Calculated properties

formula  system  functional  remark  result
hydroxylated monoclinic HfO2(-111), with 2.3 terminal OH, 2.3 bridging OH and 2.3 H2O per nm²  N atom (in C12H33HfN4; bonded to H, 2 C and Hf) of reacted Hf(NEtMe)4 (turned into C12H33HfN4 (with H from the slab, on Hf and O)), coverage 0.76 per nm²  HSE06 ΔSCF on r2SCAN+rVV10 geometries  its lab check passed, but had no case like this; other products may be lower  N 1s binding energy (referenced to the vacuum level of the adsorbate-free surface, calibrated to one measured line) 404.72 eV
all-amorphous Al2O3-on-InGaZn4O7 stack  added N atom (bonded to 1 H at 1.00 Å, 1 Ga at 1.88 Å, 1 Al at 1.90 Å and 1 Zn at 1.95 Å; 0.4 Å into the amorphous Al2O3 from the interface) at an O vacancy with added NH (charge 0; at the interface) in a stack  r2SCAN ΔSCF on HSE06 geometries  atoms' shifts narrowly missed their lab check; one small model of the interface; includes a wider rearrangement of the stack; atoms move off their sites  core-level N 1s binding energy (on a scale that puts the mean O 1s line of the amorphous Al2O3 at 531 eV, calibrated to one measured line of each element) 397.38 eV
clean β-Si3N4(0001) slab  surface N atom (bonded to 2 Si, and to Si of the adsorbate; 0.3 Å below the adsorbate-free surface's top heavy atom) beside reacted Si2Cl6 (split into Cl4Si2 (on N and Si) and 2 × Cl (on Si)), surface coverage 0.67 nm⁻²  HSE06 ΔSCF on r2SCAN+rVV10 geometries  its lab check passed, but had no case like this; the surface is metastable, as it has a lower form; other products may be lower  N 1s binding energy (referenced to the vacuum level of the adsorbate-free surface, calibrated to one measured line) 403.13 eV; E_B(N 1s) − E_B(substrate N 1s) 0.47 eV
bare (110)-oriented molybdenum surface  N atom (bonded to 2 C and Hf, and to Mo of the surface; one of 3 alike) of intact adsorbed Hf(NEt2)4, surface coverage 0.65 nm⁻²  PBEsol ΔSCF on r2SCAN+rVV10 geometries  its lab check passed, but had no case like this  N 1s binding energy (referenced to the Fermi level, calibrated to one measured line) 398.79 eV
a-SiO2 (4.1 OH/nm²)  N atom (in a molecule with no bond to the surface; bonded to 2 H and C; accepting an H bond from O, donating 2 H bonds to O) of intact adsorbed tBuNH2, surface coverage 0.69 nm⁻²  HSE06 ΔSCF on r2SCAN+rVV10 geometries  its lab check passed, but had no case like this; one small patch, and a learned potential made the glass; the surface is metastable, as it has a lower form; at best metastable, as a reacted form is lower  N 1s binding energy (referenced to the vacuum level of the adsorbate-free surface, calibrated to one measured line) 404.84 eV
bare (0001)-oriented cobalt surface  N atom (in C6H18N3Ti; bonded to 2 C and Ti, and to Co of the surface) of the adsorbed product of the step Ti(NMe2)4 → Ti(NMe2)3* + NMe2*, surface coverage 1.19 nm⁻²  r2SCAN ΔSCF on r2SCAN+rVV10 geometries  its lab check passed, but had no case like this; the product may have lower forms  N 1s binding energy (referenced to the Fermi level, calibrated to one measured line) 398.27 eV
clean Si-Co-Si trilayer-terminated CoSi2(111)  N atom (bonded to H and 2 C, and to Si of the surface) of intact adsorbed HNEtMe, surface coverage 0.91 nm⁻²  r2SCAN ΔSCF on r2SCAN+rVV10 geometries  its lab check passed, but had no case like this  N 1s binding energy (referenced to the Fermi level, calibrated to one measured line) 400.60 eV
bare (111)-oriented palladium surface  N atom (in C6H18N3Si; bonded to 2 C and Si) of reacted SiH(NMe2)3 (split into C6H18N3Si (on Pd) and H (on Pd)), surface coverage 0.95 nm⁻²  RPBE ΔSCF on r2SCAN+rVV10 geometries  its lab check passed, but had no case like this; other products may be lower  N 1s binding energy (referenced to the Fermi level, calibrated to one measured line) 398.27 eV
clean GaAs(110)  N atom (bonded to 2 C and Ta; one of 4 alike) of intact adsorbed Ta(NMe2)5, surface coverage 0.74 nm⁻²  HSE06 ΔSCF on r2SCAN+rVV10 geometries  its lab check passed, but had no case like this  N 1s binding energy (referenced to the vacuum level of the adsorbate-free surface, calibrated to one measured line) 402.85 eV
hydroxylated anatase TiO2(001), with 4.7 terminal OH per nm²  N atom (bonded to 2 C and Hf, and to Ti of the surface; one of 2 alike) of intact adsorbed Hf(NMe2)4, coverage 0.78 per nm²  r2SCAN ΔSCF on r2SCAN+rVV10 geometries  its lab check passed, but had no case like this; the real surface's full reconstruction is left out; at best metastable, as a reacted form is lower  N 1s binding energy (referenced to the vacuum level of the adsorbate-free surface, calibrated to one measured line) 403.34 eV
TiN(111) with a complete O monolayer at the would-be N positions and 1/3 ML of H bound to O  N atom (in C11H24HfN3, which has no bond to the surface; bonded to H, 2 C and Hf; donating 2 H bonds to O) of reacted HfCp(NMe2)3 (turned into C11H24HfN3 (with H from the slab, with no bond to the surface)), surface coverage 0.62 nm⁻²  RPBE ΔSCF on r2SCAN+rVV10 geometries  its lab check passed, but had no case like this; an idealized termination; other products may be lower; the hole is probably overscreened in this small cell; a charge-transfer final state, so the main line may lie higher  N 1s binding energy (referenced to the Fermi level, calibrated to one measured line) 401.49 eV; E_B(N 1s) − E_B(substrate N 1s) 4.28 eV
clean GaN(10-10)  surface N atom (bonded to 3 Ga, and to Al of the adsorbate; 0.1 Å above the adsorbate-free surface's top heavy atom; one of 2 alike) beside reacted AlMe3 (split into CH3Al (on Ga and N) and 2 × CH3 (on Ga)), surface coverage 1.01 nm⁻²  HSE06 ΔSCF on r2SCAN+rVV10 geometries  its lab check passed, but had no case like this; other products may be lower  N 1s binding energy (referenced to the vacuum level of the adsorbate-free surface, calibrated to one measured line) 401.67 eV; E_B(N 1s) − E_B(substrate N 1s) -0.12 eV